DFT results

Q: What does DFT (PBEsol) give for Cs3Sn2PbI9 (space group P-3m1) (remark: doubtful: the cell and its end members may not have kept one structure)?
A: The mixing enthalpy with respect to Pm-3m CsSnI3 and Pm-3m CsPbI3 is 0.896 meV atom⁻¹.